DFT results

compound & symmetry & theory & vibrational Helmholtz free energy at 50 K [meV/atom] & vibrational Helmholtz free energy at 100 K [meV/atom] & vibrational Helmholtz free energy at 200 K [meV/atom] & vibrational Helmholtz free energy at 298 K [meV/atom] & vibrational Helmholtz free energy at 600 K [meV/atom] & vibrational Helmholtz free energy at 1000 K [meV/atom] \\
\hline
BaC2O2N2 & R-3c & r2SCAN & 118 & 116 & 106 & 91 & 17 & -127 \\
K3Rh(C2O4)2Cl2·4H2O & C2/m & r2SCAN & 145 & 143 & 132 & 115 & 33 & -122 \\
Ag2Cu2TeO6 & C2/m & r2SCAN & 59 & 55 & 42 & 21 & -82 & -274 \\
Ba2Ca(BO3)2 & R-3m & r2SCAN & 82 & 80 & 68 & 49 & -41 & -213 \\